| formula | symmetry | functional | remark | result |
|---|---|---|---|---|
| Y5Bi4Se | I4/m, No. 87 | vdW-DF2 | doubtful: it includes the strain energy of another functional's geometry | formation energy per atom -1.01 eV/atom |
| YMnC2 | P63/mmc, No. 194 | PBEsol+DMFT | - | largest screened d-shell local moment in the paramagnetic phase 1.709 Bohr magnetons; largest instantaneous d-shell magnetic moment 2.505 Bohr magnetons; quasiparticle mass renormalization 4.005 |